- (101)[010] symmetric tilt grain boundary in C11b WSi2, tension normal to the boundary at 0 K, lateral lattice fixed, 24-site bicrystal, minimum width 3.2 Å, boundary spacing 12 Å, 450 eV cutoff: r²SCAN mean lateral stress (at the highest normal stress, tension positive) 11.7 GPa, shear stress on the boundary plane (at the highest normal stress) 0.0 GPa
- N_i at the Σ9(114)[1-10] STGB in bcc Mo, uniaxial tensile strain along the GB normal at 0 K with fixed transverse dimensions, one nitrogen atom per 0.21 nm² of GB, bicrystal of 36 sites, 4.5 Å wide at its narrowest, 14 Å between GBs: r²SCAN mean lateral stress (at the highest normal stress, tension positive) 17.5 GPa, shear stress on the boundary plane (at the highest normal stress) 0.0 GPa
- bcc W Σ3(111)[1-10] STGB (interstitial P at the boundary), uniaxial tensile strain along the GB normal at 0 K with fixed transverse dimensions, one phosphorus atom per 0.17 nm² of GB, bicrystal of 30 sites, 4.5 Å wide at its narrowest, 14 Å between GBs: r²SCAN (remark: a rearranged structure's, as its atoms slid first) mean lateral stress (at the highest normal stress, tension positive) 11.5 GPa, shear stress on the boundary plane (at the highest normal stress) 0.0 GPa